Computed values

r²SCAN run on ordered In0.5Al0.5As0.5P1.5 in P3m1, #156 (remark: doubtful) finished: density of states within about 0.2 eV of the Fermi energy = 0.160 states/eV per atom
LDA run on NaTlSe2 in R-3m, #166 (remark: doubtful: the gap is so narrow that the bands may be crossed or inverted) finished: theoretical direct band gap = 0.257 eV
LDA run on LiZnN in F-43m, at 10 GPa finished: lowest zone-center optical phonon frequency (negative if imaginary) = 400.7 cm⁻¹
PBE run on TaHf2N3 in P-6m2, #187 finished: density of states within about 0.2 eV of the Fermi energy = 0.578 states/eV per atom